DFT results

| Crystal | Case | Functional | Remark | Binding energy (positive if bound) relative to interstitial F 5.7 Å into the amorphous SiO2 (Fermi level at the VBM of β-Ga2O3) [eV] | Binding energy (positive if bound) relative to interstitial F 5.7 Å into the amorphous SiO2 (Fermi level at mid-gap of β-Ga2O3) [eV] | Binding energy (positive if bound) relative to interstitial F 5.7 Å into the amorphous SiO2 (Fermi level at the CBM of β-Ga2O3) [eV] |
|---|---|---|---|---|---|---|
| O vacancy plus F close to the interface between amorphous SiO<sub>2</sub> and β-phase Ga<sub>2</sub>O<sub>3</sub>(-201) | at a depth of 1.0 Å inside the β-Ga<sub>2</sub>O<sub>3</sub>, measured from interface 1 | r2SCAN | one site in one model; not checked against measurements | 1.17 | 1.82 | 1.35 |